DFT results

At the r2SCAN+D3(BJ) level, BaSnS3(010) surface (No. 62) (5.9 Å film) shows a surface formation energy of 0.61 J m⁻².